Calculated properties

rhombohedral gallium lead silicide Ga4PbSi (space group R3m, rhombohedral), -2% uniaxial deformation along [0001] by PBEsol -> avg. transverse strain εT 0.812 %
rhombohedral bismuth iron nickel oxide Bi2FeNiO6 (space group R3, rhombohedral), +0.75% uniaxial deformation along [0001] by PBEsol -> avg. transverse strain εT -0.177 %
CuPt-ordered GaAlAs2, +2.4% uniaxial deformation along [0001] by PBEsol -> avg. transverse strain εT -0.466 %
tetragonal barium zirconium titanium oxide Ba2ZrTiO6 (space group P4/mmm, tetragonal), -1% uniaxial deformation along [001] by PBEsol -> avg. transverse strain εT 0.233 %
HgZnSe2 (space group P3m1), -1.2% uniaxial strain along [1-100] by PBEsol -> avg. transverse strain εT 0.407 %
trigonal WMoSSe3 (space group P3m1, trigonal), -1.6% uniaxial deformation along [11-20] by PBE+D3(BJ) -> avg. transverse strain εT 0.275 %
rhombohedral tantalum niobium vanadium carbide TaNbVC2 (space group R3m, rhombohedral), +2.25% uniaxial deformation along [0001] by r2SCAN -> avg. transverse strain εT -0.593 %
hexagonal hafnium tungsten nitride HfWN2 (space group P-6m2, hexagonal), -3% uniaxial deformation along [1-100] by r2SCAN -> avg. transverse strain εT 1.064 %